formula & symmetry & functional & result \\
\hline
BaCu2SiSeS3 & P1 & r²SCAN & electrons per atom (filled shells, Ba 5p) 6.0; band centre from the valence band top (filled shells, Ba 5p) -13.11 eV; electrons per atom (filled shells, Cu 3d) 9.8; band centre from the valence band top (filled shells, Cu 3d) -1.72 eV; electrons per atom (filled shells, Si 3p) 2.2; electrons per atom (filled shells, Se 4p) 4.9 \\
InTe & P63/mmc & r²SCAN + SOC & valence spin splitting 0.00 meV; valence spin splitting coefficient α 0.00 eV Å; conduction spin splitting 0.00 meV; conduction spin splitting coefficient α 0.00 eV Å \\